{"compound": "Ti2CSi", "space_group": "R-3m", "system": "+1.6% biaxial strain in the (0001) plane", "method": "SevenNet-l3i5 (machine-learned potential)", "strain energy [meV atom⁻¹]": 5.381, "average in-plane stress (tensile positive) [GPa]": 4.003}
{"compound": "rhombohedral Al4C3", "system": "-2% uniaxial strain along [0001]", "method": "PET-OMAD-S (machine-learned potential)", "strain energy [meV atom⁻¹]": 5.108, "tension-positive uniaxial stress [GPa]": -7.140}
{"compound": "Hg4SSe3", "space_group": "P3m1", "system": "-2.4% biaxial strain in the (0001) plane", "method": "r²SCAN", "strain energy [meV atom⁻¹]": 8.582, "average in-plane stress (tensile positive) [GPa]": -1.955}
{"compound": "Sn4SiGe3", "space_group": "P3m1", "system": "+1.5% biaxial strain in the (0001) plane", "method": "GGA-PBEsol", "strain energy [meV atom⁻¹]": 4.149, "average in-plane stress (tensile positive) [GPa]": 1.740}
{"compound": "CdHgSe2", "space_group": "P3m1", "system": "+0.75% uniaxial strain along [1-100]", "method": "PET-OMat-S (machine-learned potential)", "strain energy [meV atom⁻¹]": 0.216, "tension-positive uniaxial stress [GPa]": 0.304}
{"compound": "NiO", "space_group": "R-3m", "system": "+1.5% uniaxial strain along [11-20]", "method": "rigid-ion Morse (force field)", "strain energy [meV atom⁻¹]": 1.788, "tension-positive uniaxial stress [GPa]": 4.140}
{"compound": "In2GeSiO7", "space_group": "Cm", "system": "+2% biaxial strain in the (001) plane", "method": "SevenNet-0 (machine-learned potential)", "strain energy [meV atom⁻¹]": 5.122, "average in-plane stress (tensile positive) [GPa]": 3.162}
{"compound": "trigonal Te", "space_group": "P3221", "system": "-1.5% uniaxial strain along [1-100]", "method": "DFT-LDA", "strain energy [meV atom⁻¹]": 0.744, "tension-positive uniaxial stress [GPa]": -0.530}